First-principles data

Formula	Space group	System	Theory	Result
Sn5S4Se	#166	-	PET-OMAD-S (machine-learned potential)	frequency of the lowest Γ-point optical mode (negative values denote imaginary frequencies) 34.51 1/cm
Zn4SSeTe2	P3m1	-	r2SCAN	frequency of the lowest Γ-point optical mode (negative values denote imaginary frequencies) 36.91 1/cm
AgYSe2	#10	-	PBEsol	frequency of the lowest Γ-point optical mode (negative values denote imaginary frequencies) 49.53 1/cm; mean clamped-ion dielectric constant 8.632; n_avg (long-wavelength limit, mean over directions) 2.938
CsHF	#12	-	PBEsol	frequency of the lowest Γ-point optical mode (negative values denote imaginary frequencies) 35.82 1/cm; mean clamped-ion dielectric constant 2.204; n_avg (long-wavelength limit, mean over directions) 1.484
Fr4Na4Te3Se	I4mm	+3% uniaxial strain along [110]	PET-MAD-S 1.6 (machine-learned potential)	frequency of the lowest Γ-point optical mode (negative values denote imaginary frequencies) 18.85 1/cm
RuAl2	Fddd	-	MACE-MPA-0 (machine-learned potential)	frequency of the lowest Γ-point optical mode (negative values denote imaginary frequencies) 128.4 1/cm
TiHfTe6	#6	-	rVV10	frequency of the lowest Γ-point optical mode (negative values denote imaginary frequencies) 31.87 1/cm
Ga2Ir2La	#139	-	PBEsol	frequency of the lowest Γ-point optical mode (negative values denote imaginary frequencies) 93.09 1/cm; e-ph resistivity at 300 K (I ∥ ab) 31.85 uOhm cm; phonon-limited electrical resistivity ρ_c at 300 K 10.85 uOhm cm; electron-phonon coupling strength λ 0.347; electron mean free path (EMFP) at 300 K 7.507 nm
TiMo2TaSi4	Pmm2	-	PBEsol	frequency of the lowest Γ-point optical mode (negative values denote imaginary frequencies) 81.37 1/cm
Ge4SnC3	P3m1	-	GFN1-xTB (tight binding)	frequency of the lowest Γ-point optical mode (negative values denote imaginary frequencies) 32.99 1/cm
Al2LuSi2	#164	ε_biax = -1.6% in the (0001) plane	HSE06	frequency of the lowest Γ-point optical mode (negative values denote imaginary frequencies) 158.2 1/cm
AlTi2N	#194	uniaxially strained by +1% along [1-100]	r2SCAN	frequency of the lowest Γ-point optical mode (negative values denote imaginary frequencies) 108.3 1/cm